crystal	system	functional	remark	result
two-step thermal ALD of molybdenum on Mo(110) (bis(methylbenzene)molybdenum, then N2O)	doses: 10 Pa for 2 s then 100 Pa for 10 s, with 5 s purges	a mean-field microkinetic model on rev-vdW-DF2 (worse than guessing on published processes)	this model missed its lab check; depends on steps whose barriers are unknown; the model has no sink for the precursor's carbon, so any that stays limits growth; saturation is unsure, as dense layers rebuild the surface; no growth of Mo, with solid MoO2 favoured; that may be false, as this functional puts deposition too far uphill; the lack of growth may be false, as a ligand can't leave in the model	net Mo growth per cycle (100 °C) 0.00 atoms/nm²; net Mo growth per cycle (200 °C) 0.00 atoms/nm²; net Mo growth per cycle (300 °C) 0.00 atoms/nm²
thermal ALD of Mo3Si on Si-terminated Mo3Si(110) using MoCl4 and then SiH3N(CH3)2	doses: 10 Pa for 2 s then 100 Pa for 10 s, with 5 s purges	a mean-field microkinetic model on optB88-vdW//rev-vdW-DF2 (worse than guessing on published processes)	this model missed its lab check; some by-products' volatility is assumed; saturation is unsure, as dense layers rebuild the surface; self-limited growth, off the film's composition, with solid C favoured	net Mo growth per cycle (100 °C) 2.0 atoms/nm²; net Si growth per cycle (100 °C) 4.0 atoms/nm²